Calculated properties

Calculations on Rh₂AuTe₄ [C2/m] with r2SCAN meta-GGA yield a σ_abs/V for a small spherical nanoparticle in water at λ = 400–700 nm of 18 μm²/μm³ and a σ_abs/V for a small spherical nanoparticle in water at λ = 700–1350 nm of 5.2 μm²/μm³. Calculations on PdMg₂Sr [Cmcm] with r2SCAN meta-GGA yield a σ_abs/V for a small spherical nanoparticle in water at λ = 400–700 nm of 34 μm²/μm³ and a σ_abs/V for a small spherical nanoparticle in water at λ = 700–1350 nm of 4.3 μm²/μm³. Calculations on Ba2Mg4GaGe3 [P-4m2] with r2SCAN meta-GGA yield a σ_abs/V for a small spherical nanoparticle in water at λ = 400–700 nm of 12 μm²/μm³ and a σ_abs/V for a small spherical nanoparticle in water at λ = 700–1350 nm of 8.9 μm²/μm³. With r2SCAN meta-GGA, we obtain for Pt2Cu3Zn6 [P1] a σ_abs/V for a small spherical nanoparticle in water at λ = 400–700 nm of 21 μm²/μm³ and a σ_abs/V for a small spherical nanoparticle in water at λ = 700–1350 nm of 2.7 μm²/μm³. With r²SCAN+rVV10, we obtain for Bi₅AuBa₂ [I4mm] a σ_abs/V for a small spherical nanoparticle in water at λ = 400–700 nm of 22 μm²/μm³ and a σ_abs/V for a small spherical nanoparticle in water at λ = 700–1350 nm of 4.9 μm²/μm³. With r2SCAN meta-GGA, we obtain for CuRhTi₄ [P4/mmm] a σ_abs/V for a small spherical nanoparticle in water at λ = 400–700 nm of 14 μm²/μm³ and a σ_abs/V for a small spherical nanoparticle in water at λ = 700–1350 nm of 4.1 μm²/μm³. Calculations on Y4Bi2N [I4/mmm] with r²SCAN+rVV10 yield a σ_abs/V for a small spherical nanoparticle in water at λ = 400–700 nm of 14 μm²/μm³ and a σ_abs/V for a small spherical nanoparticle in water at λ = 700–1350 nm of 12 μm²/μm³. Calculations on CuRh₂V [Fm3̄m] with r2SCAN meta-GGA yield a σ_abs/V for a small spherical nanoparticle in water at λ = 400–700 nm of 6.5 μm²/μm³ and a σ_abs/V for a small spherical nanoparticle in water at λ = 700–1350 nm of 2.4 μm²/μm³. Calculations on Sn₂Sc₆B [Fm3̄m] with r2SCAN meta-GGA yield a σ_abs/V for a small spherical nanoparticle in water at λ = 400–700 nm of 15 μm²/μm³ and a σ_abs/V for a small spherical nanoparticle in water at λ = 700–1350 nm of 5.4 μm²/μm³. With r2SCAN meta-GGA, we obtain for Sc3Pd4Ga [P4/mmm] a σ_abs/V for a small spherical nanoparticle in water at λ = 400–700 nm of 27 μm²/μm³ and a σ_abs/V for a small spherical nanoparticle in water at λ = 700–1350 nm of 5.2 μm²/μm³. With r2SCAN meta-GGA, we obtain for RhY₂Ge [P2₁/m] a σ_abs/V for a small spherical nanoparticle in water at λ = 400–700 nm of 19 μm²/μm³ and a σ_abs/V for a small spherical nanoparticle in water at λ = 700–1350 nm of 5.9 μm²/μm³. Calculations on AuNi₃La₂As₄ [P4̄m2] with r2SCAN meta-GGA yield a σ_abs/V for a small spherical nanoparticle in water at λ = 400–700 nm of 16 μm²/μm³ and a σ_abs/V for a small spherical nanoparticle in water at λ = 700–1350 nm of 6.8 μm²/μm³. Calculations on Zn₃Co₂Sr [P6/mmm] with r2SCAN meta-GGA yield a σ_abs/V for a small spherical nanoparticle in water at λ = 400–700 nm of 21 μm²/μm³ and a σ_abs/V for a small spherical nanoparticle in water at λ = 700–1350 nm of 3.7 μm²/μm³. With r²SCAN+rVV10, we obtain for Ga₂Ba₃Sb₄ [C2/m] a σ_abs/V for a small spherical nanoparticle in water at λ = 400–700 nm of 11 μm²/μm³ and a σ_abs/V for a small spherical nanoparticle in water at λ = 700–1350 nm of 3.4 μm²/μm³. Calculations on Ru₄Zr₃Sc [R3̄m] with r2SCAN meta-GGA yield a σ_abs/V for a small spherical nanoparticle in water at λ = 400–700 nm of 10 μm²/μm³ and a σ_abs/V for a small spherical nanoparticle in water at λ = 700–1350 nm of 4.4 μm²/μm³. With r2SCAN meta-GGA, we obtain for InRu₅Ta₄ [P4/mmm] a σ_abs/V for a small spherical nanoparticle in water at λ = 400–700 nm of 7.5 μm²/μm³ and a σ_abs/V for a small spherical nanoparticle in water at λ = 700–1350 nm of 5.6 μm²/μm³.